Simulation summary

vitreous Ta2O5, one Kr atom, at one cell's bottleneck, in a ring of 6 Ta and 6 O atoms, centred 1.27 Å from the nearest atom of the undisturbed glass, closest contact Kr to O 2.65 Å
functional: PBE0-D3(BJ) on r²SCAN+rVV10 geometries
remark: not checked against measurements; a learned potential made the glass; bonds of the glass change
barrier to permeation (highest point of the easiest path through the glass, relative to the free gas): 3.87 eV
barrier to diffusion (highest point of the easiest path through the glass, relative to the lowest site): 4.22 eV

bare tetragonal SrTiO3(001), TiO2-ended, ordered monolayer of the phosphonic acid C18H39O3P (R-PO(OH)2 → RPO3H* + H*, R = octadecyl, H* on a surface anion)
functional: rev-vdW-DF2
remark: this kind of calculation missed its lab check
packing density with the lowest energy per molecule (out of 2.2, 3.3 and 4.95): 3.30 molecules/nm²

self-trapped holes (a peroxide at charge +2) in amorphous Ga-Zn oxide (Ga:Zn = 1:5), residing within a few Å of oxygen at the upper edge of the valence band, initially 1.90, 1.98, 1.98 and 2.01 Å from its bonded zinc atoms
functional: DD-PBE0
remark: a learned potential made the glass; not checked against measurements, and a related check on crystals missed; one site in one model
transition level below conduction band (+2/0): 2.19 eV
transition level above valence band (+2/0): 1.42 eV

monoclinic Ga2O3, (H_i + Li_Ga) complex, Ga site with 4 O ligands, mean bond length 1.84 Å, net spin moment 2 μB when the charge is +1 and 1 μB when it is 0
functional: HISS
remark: the host also self-traps holes; from an extrapolated curve; such barriers missed their lab check, and real ones can be far lower
classical capture barrier from the configuration-coordinate curves (hole capture at charge 0): 0.02 eV

CH3Cl_ads → CH3_ads + Cl_ads on silicon-terminated Mo5Si3(110)
functional: RPBE//rev-vdW-DF2
remark: the reactant is unbound in this method, so this means little
activation barrier from the adsorbed reactant: 0.33 eV

saddle point for the gas-phase AlH(CH3)2 + CH3SH → Al(CH3S)(CH3)2 + H2 protonolysis reaction, singlet-state reaction
functional: ωB97X-D3(BJ)
H-H distance (forming bond): 1.15 Å
H-H Mayer bond order (forming bond): 0.29

gas-phase abstraction by CH3 from Hf(N(CH3)2)4, giving Hf(CH3NCH2)(N(CH3)2)3 + CH4
functional: ωB97X-D3(BJ)
activation entropy at 298 K and 1 bar (from separated reactants, doublet path): -126.9 J/(mol K)
zero-point contribution to the activation enthalpy (from separated reactants, doublet path): -2.0 kJ/mol

cubic In2O3, (Ga_In + C_O) complex, charge +3, spin 1/2, on the In site with 6 O at a mean 2.19 Å, about C1 symmetry, nucleus: In with 5 O at 2.08 to 2.29 Å, 6.24 Å from the atom with the most spin
functional: DFT-HSE06
remark: probably depends on the cell's size
quadrupole coupling eQVzz/h of ¹¹⁵In: 219 MHz
field-gradient asymmetry η: 0.78
net spin on the atom (in its Voronoi cell): 0.012 electrons
net s spin on the atom (in its PAW sphere): 0.009 electrons
net p spin on the atom (in its PAW sphere): 0.002 electrons

amorphous Si3N4 surface carrying 4.3 × 10¹⁴ NH2/cm² and 4.3 × 10¹⁴ NH/cm², band of the Si-N stretch of NH bonded to two Si (mixed with the rock of NH2 bonded to Si; bend of NH bonded to two Si; one mode per cell), lateral cell size 1.2 nm²
functional: r²SCAN+rVV10
remark: one small patch, and a learned potential made the glass; less sure, as it couples to atoms that were held
share of the named motion in the band: 35 %

cubic ZnS:I (F-43m) with I_S on 1.56% of S sites, 4.0×10²⁰ cm⁻³, periodic neutral impurities, r2SCAN lattice of the undoped host, spin-orbit coupling neglected
functional: DFT-r2SCAN
remark: the same calculation in HSE06 missed its lab check
calculated change in the band gap (undoped host with as many electrons in jellium): -0.009 eV
rise of the absorption edge (undoped host with as many electrons in jellium): 0.786 eV
optical effective mass (undoped host with as many electrons in jellium): 0.359 m_e
unscreened plasma energy (undoped host with as many electrons in jellium): 1.24 eV

reaction Si3H8* → SiH3SiH2SiH2* + H* on Si-terminated PtSi(011) (axes b < a < c) precovered with 3.8 CH3 per nm², simulation cell of 1.58 nm² in the surface plane
functional: r²SCAN+rVV10//rev-vdW-DF2
remark: the same calculation in rev-vdW-DF2 missed its lab check on clean surfaces' barriers; any barrier to entering the layer is left out
energy of the transition state relative to the gas-phase reactant: -0.25 eV

vapor-phase ligand metathesis of GeCl3CH3 with Al(CH3)3 giving GeCl2(CH3)2 and Al(CH3)2Cl
functional: ωB97X-D3(BJ)
Ge-C distance (new bond in the first product): 1.93 Å
Ge-C Mayer bond order (new bond in the first product): 1.08
Hirshfeld charge on the Ge in the first product: 0.43 e
Al-Cl distance (new bond in the second product): 2.11 Å
Al-Cl Mayer bond order (new bond in the second product): 1.14
Hirshfeld charge on the Al in the second product: 0.58 e

α-quartz SiO2, (v_O + F_O) complex, net spin moment: 1 μB for charge 0, 0 μB for charge -1, metastable defect configuration for charge 0
functional: DD-r²SCAN
remark: it has rearranged away from the named sites; one vibration describes it poorly; such barriers missed their lab check, and real ones can be far lower
classical capture barrier from the configuration-coordinate curves (electron capture at charge 0): 0.21 eV
Marcus capture barrier (electron capture at charge 0): 0.10 eV
Marcus capture barrier (hole capture at charge -1): 0.76 eV

rutile (TiO2), (v_O + Mg_Ti) complex, charge -1, spin 1/2, about C1 symmetry, nucleus: Ti with 6 O at 1.97 to 2.05 Å, with the most spin
functional: DFT-HSE06
remark: hardly checked against measurements for such a metal; the orbital term is left out, and may be large
axial ⁴⁷Ti hyperfine coupling b (A∥ = a + 2b): 14.0 MHz

thermal ALD of RuAl on Al/Ru-terminated RuAl(110) from RuCp2, then Al(CH3CH(CH2)CH3)3, doses: 10 Pa for 2 s then 100 Pa for 10 s, with 5 s purges
functional: a mean-field microkinetic model on optB88-vdW//rev-vdW-DF2 (worse than guessing on published processes)
remark: this model missed its lab check; the model has no sink for the precursor's carbon, so any that stays limits growth; no growth of RuAl, with solid C favoured; that may be false, as this functional puts deposition too far uphill
net Al growth per cycle (100 °C): 0.00 atoms/nm²
net Ru growth per cycle (100 °C): 0.00 atoms/nm²
net Al growth per cycle (300 °C): 0.00 atoms/nm²
net Ru growth per cycle (300 °C): 0.00 atoms/nm²

monoclinic HfO2 in P2_1/c, (Y_Hf + Ta_Hf) complex, ground-state configuration in each charge state
functional: DFT-r2SCAN
remark: not checked against measurements
relaxation volume (charge -1, Fermi level at the valence band top): 6.1 Å³
relaxation volume (charge -1, Fermi level at the conduction band bottom): 5.2 Å³

gas-phase dissociative ionization e⁻ + TeCl(OtBu) → Te(OtBu) + Cl⁺ + 2 e⁻
functional: ωB97M-V//ωB97X-D3(BJ)
remark: not checked against measurements
thermochemical threshold energy at 0 K: 15.72 eV

one Br atom on free-standing graphene with a divacancy whose 4 rim atoms are replaced by N and O in turn
functional: rev-vdW-DF2 on r²SCAN+rVV10 geometries
remark: r2SCAN+rVV10 missed the one such barrier measured; bonds of the sheet break open; partly strain, at r2SCAN+rVV10's lattice constant
energy relative to the free atom (at the transition state for passing through): 1.83 eV
energy relative to ½ Br2 (at the transition state for passing through): 3.06 eV
energy relative to an adatom on the pristine sheet (at the transition state for passing through): 2.69 eV

Mn on Si sites of the (131) twin boundary in the C54 polymorph of TiSi2, 1.37 solute atoms per square nanometre, a-axis shortest, c-axis longest
functional: DFT (LDA)
magnetic moment of the Mn solute: 2.47 μB

cleavage of one Cl atom from adsorbed SiClN(CH3)2 to form SiN(CH3)2* and Cl* on the Sc/Si termination of ScSi(010) (axes chosen so that c < a < b)
functional: r²SCAN+rVV10//rev-vdW-DF2
remark: not checked against measurements
reaction energy (each species adsorbed separately): -1.64 eV

a Ga dangling bond (backed by three N) near the interface of Al2SiO5 on GaN(0001), 0.9 Å into the GaN from interface 1, the Ga face, (0001), of GaN against Al2SiO5, total charge 0, reaction: among the atoms of Ga• + H2, a step that breaks H-H and forms Ga-H
functional: DFT-HSE06
remark: one path at one site in one model; a more direct path may be much lower; not checked against measurements
forward barrier: 0.60 eV

non-crystalline In–Ga–Zn oxide with [In]:[Ga]:[Zn] = 2:1:2, O atom (neighbours Ga at 1.84 Å (which has 4 O), Ga at 1.85 Å (4 O), Zn at 1.98 Å (4 O)), defect-free quenched configuration #7
functional: HSE06 ΔSCF on r²SCAN geometries
remark: not checked against measurements; a learned potential made the glass
core-level O 1s binding-energy shift (relative to its element's mean in the defect-free film): 0.72 eV

O vacancy with 2 N in place of 2 O beside it near the interface of amorphous HfO2 on amorphous Al2O3, 0.1 Å from interface 1 on the amorphous Al2O3 side
functional: DFT-HSE06
remark: one site in one model; this method missed its lab check
isotropic Hf-177 hyperfine coupling of the atom with the most spin (charge state -1): 295.5 MHz

non-crystalline In–Ga–Zn oxide with [In]:[Ga]:[Zn] = 1:4:1, Ga atom (bonded to 4 O; 2.68 Å from the defect) at an O vacancy (charge +2; the missing O was bonded to 2 In and 1 Ga; nearest metals In at 2.3 Å, Ga at 2.7 Å, In at 2.8 Å, Ga at 3.1 Å and Ga at 3.3 Å)
functional: HSE06 on r²SCAN geometries
remark: such values missed their lab check; a learned potential made the glass
quadrupole coupling C_Q of ⁷¹Ga: 29.0 MHz

clean Cu(110), ordered monolayer of the amine C6H7N (R-NH2 → RNH2*, R = phenyl), Γ = 3.19 molecules nm⁻², 2/cell
functional: BEEF-vdW on rev-vdW-DF2 geometries
remark: not checked against measurements; a thicker slab binds a little more weakly
reaction energy per molecule (from the uncoated surface and the gas, negative if favourable): -0.66 eV

uncoated GaN(10-10) substrate, ordered monolayer of the phosphonic acid C6H2F5O3P (R-PO(OH)2 → RPO3H* + H*, R = pentafluorophenyl, H* on a surface anion), Γ = 2.43 molecules nm⁻², 2/cell
functional: optB88-vdW on rev-vdW-DF2 geometries
remark: this kind of calculation missed its lab check; such changes were mostly too negative; protons moved, so the layer isn't quite the equation's product
change in work function on coating (the step in the vacuum level, with no band bending): 1.78 eV

V_Te–C_Te vacancy–substitution complex, coplanar, in isolated monolayer 2H-MoTe2
functional: rev-vdW-DF2
remark: such values missed their lab check
transition level above valence band (-1/-2): 1.39 eV
transition level below conduction band (-1/-2): -0.28 eV
transition level relative to the vacuum level (-1/-2): -3.69 eV

InAl3As4 in P-43m, Ta_Al, ordered alloy
functional: DD-RSH-CAM
emission width at 300 K (electron capture at charge +1): 0.20 eV

O vacancy in amorphous In–Ga–Mg–O with a cation ratio In:Ga:Mg of 1:1:1, averaged over sites, Fermi level at EC, chemical potential from ½O2
functional: DD-PBE0
remark: a learned potential made the glass; not checked against measurements
formation energy (charge +2): 5.38 eV

gas-phase insertion Pt(MeCp)(CH3)3 + SiF2 → Pt(SiF2CH3)(MeCp)(CH3)2
functional: PBE0-D3(BJ)//ωB97X-D3(BJ)
remark: the same calculation in ωB97M-V missed its lab check on activation energies; a far lower saddle may exist
activation enthalpy at 298 K (from separated reactants, singlet path): 88.3 kJ/mol

cubic diamond (C), diffusion of carbon-site nitrogen via carbon vacancies, path: the lowest for long-range travel, charge -1
functional: DFT-PBEsol
remark: a change of spin could lower the barrier
migration barrier: 6.22 eV

wurtzite AlN, Sb_N, M_tot = 3 μ_B at q = +3, M_tot = 2 μ_B at q = +2
functional: DFT-r2SCAN
remark: the spin is unsure; such barriers missed their lab check, and real ones can be far lower
classical capture barrier from the configuration-coordinate curves (hole capture at charge +2): 0.02 eV
Marcus capture barrier (hole capture at charge +2): 0.02 eV